DFT results

Q: What does revPBE give for hafnium titanium copper germanide (HfTiCu2Ge2) in Cmcm (remark: doubtful: it includes the strain energy of another functional's geometry)?
A: The ΔE relative to the I4mm configuration is 0.748 meV/atom.